DFT results

When a Zn atom (with a share of the trapped electrons; neighbours O at 1.94, 2.03 and 2.13 Å; nearest metal Zn at 2.48 Å; 6.02 Å from the defect) at interstitial H (charge -1; as a hydroxyl; nearest metals Zn at 2.3 Å, In at 2.4 Å, Zn at 2.4 Å, Zn at 2.5 Å and Zn at 2.8 Å) in InGaZnO4 with an amorphous structure is calculated with LAK on r2SCAN geometries (remark: such values missed their lab check; a learned potential made the glass; it may ionize in a larger cell; metals trap two of the electrons, and in HSE06 such forms are almost never as stable as charge +1; includes a lasting rearrangement of the glass), the ⁶⁷Zn NQCC (C_Q) is -21.5 MHz and the η (EFG) is 0.69.
We ran LAK on r2SCAN geometries on a Zn atom (bonded to 4 O; 3.76 Å from the defect) at an O vacancy holding two H (charge +2; as one H on metal and a hydroxyl; the missing O was bonded to 2 Ga and 2 Zn; nearest metals Ga at 1.8 Å, Zn at 2.6 Å, Zn at 2.9 Å, Ga at 3.0 Å and Zn at 3.1 Å) in amorphous gallium zinc oxide with an atomic Ga:Zn ratio of 1:1 (remark: such values missed their lab check; a learned potential made the glass; the sign means little, as η is near 1) and found that its ⁶⁷Zn NQCC (C_Q) is 28.2 MHz.
We ran LAK on r2SCAN geometries on a Zn atom (neighbours O at 1.92, 1.98, 2.01 and 2.49 Å; H at 1.68 Å; nearest metal Ga at 2.87 Å; 1.68 Å from the defect) at interstitial H (charge -1; as H on metal; nearest metals Zn at 1.7 Å, Ga at 1.7 Å, Ga at 3.1 Å, Ga at 3.4 Å and Zn at 3.5 Å) in amorphous In-Ga-Zn-O (In:Ga:Zn = 2:2:1) (remark: such values missed their lab check; a learned potential made the glass; usually not the lowest form at this charge) and found that its ⁶⁷Zn NQCC (C_Q) is -10.7 MHz and its η (EFG) is 0.74.
We ran r²SCAN on a Zn atom (bonded to 4 O; 2.84 Å from the defect) at an O vacancy holding two H (charge +2; as one H on metal and a hydroxyl; the missing O was bonded to 3 In and 1 Zn; nearest metals Zn at 2.1 Å, In at 2.1 Å, In at 2.2 Å, In at 2.7 Å and Zn at 2.8 Å) in amorphous indium zinc oxide with an atomic In:Zn ratio of 1:3 (remark: such values missed their lab check; a learned potential made the glass; the sign means little, as η is near 1) and found that its ⁶⁷Zn NQCC (C_Q) is 16.4 MHz and its η (EFG) is 0.97.
When a Zn atom (bonded to 4 O at 1.94 to 2.12 Å) in amorphous In-Ga-Zn-O (In:Ga:Zn = 1:3:2) (pristine, quenched model 1) is calculated with LAK on r2SCAN geometries (remark: such values missed their lab check; a learned potential made the glass), the ⁶⁷Zn NQCC (C_Q) is 27.1 MHz.
We ran LAK on r2SCAN geometries on a Zn atom (bonded to 3 O; to 4 O without the defect; 2.36 Å from the defect) at an O vacancy holding one H (charge -1; as H on metal; the missing O was bonded to 1 Ga and 3 Zn; nearest metals Ga at 1.7 Å, Zn at 2.0 Å, Zn at 2.5 Å, Zn at 2.6 Å and Zn at 3.3 Å) in amorphous In-Ga-Zn oxide (In:Ga:Zn = 1:1:4) (remark: such values missed their lab check; a learned potential made the glass; it may ionize in a larger cell; metals trap two of the electrons, and in HSE06 such forms are almost never as stable as charge +1; includes a lasting rearrangement of the glass) and found that its ⁶⁷Zn NQCC (C_Q) is 38.3 MHz.
We ran LAK on r2SCAN geometries on a Zn atom (bonded to 4 O at 1.94 to 2.02 Å) in amorphous In-Ga-Zn oxide (In:Ga:Zn = 2:1:1) (defect-free, quenched sample 6) (remark: such values missed their lab check; a learned potential made the glass) and found that its ⁶⁷Zn NQCC (C_Q) is -15.6 MHz.
We ran HSE06 on r2SCAN geometries on a Zn atom (bonded to 4 O; 2.56 Å from the defect) at interstitial H (charge +1; as a hydroxyl; nearest metals Zn at 2.4 Å, Zn at 2.6 Å, In at 2.6 Å, In at 2.8 Å and In at 3.0 Å) in amorphous indium zinc oxide with an atomic In:Zn ratio of 1:1 (remark: such values missed their lab check; a learned potential made the glass; the sign means little, as η is near 1) and found that its ⁶⁷Zn NQCC (C_Q) is -30.4 MHz.